At the TM level, Ga3BN2As2 in Pm shows a calculated VBM–CBM gap of 0.00 eV.
According to PET-OMat-S (machine-learned potential), AlPtSr2 in R3m (+1.2% biaxial strain in the (0001) plane) has an average volume per atom of 34.9 A^3/atom.
According to OFR2, Cu4AgDy in F-43m (+2% biaxial strain in the (111) plane) has a net spin moment of 0.80 μB per atom. In the lab, unstrained Cu4AgDy (AuBe5 type, F-43m) shows a saturation moment per atom of 1.47 μB (polycrystal, 4.2 K, extrapolated to infinite field, Faraday magnetization).
At the PBEsol level, Au2V in Cmcm (+3.6% biaxial strain in the (010) plane, other dimensions held) shows a net spin moment of 0.00 μB per atom.